Calculated properties

| compound | case | functional | remark | stiffened longitudinal acoustic velocity along c [km s⁻¹] |
|---|---|---|---|---|
| wurtzite-type GaN with magnesium substituted on 16.7% and silicon on 16.7% of the cation sites | stress-free, one quasi-random Ga32Mg8Si8N48 cell | HSE06 | not checked against measurements | 8.44 |
| In-doped wurtzite AlN with In on 16.7% of cation sites | (0001) film at +3% biaxial strain, one quasi-random Al40In8N48 cell | PBEsol | not checked against measurements | 8.73 |
| wurtzite AlN with In on 50% of the cation sites | stress-free, one quasi-random Al24In24N48 cell | HSE06 | - | 7.61 |
| wurtzite-type GaN with zinc substituted on 8.33% and titanium on 8.33% of the cation sites | stress-free, one quasi-random Ga40Zn4Ti4N48 cell | r²SCAN+rVV10 | not checked against measurements | 7.84 |